First-principles data

monoclinic SrMoSiO6 (P2/c, monoclinic) (treated as non-magnetic) was studied in DFT-r2SCAN, where its density equals 4.01 g/cm³ and its cohesive energy equals 6.04 eV/atom.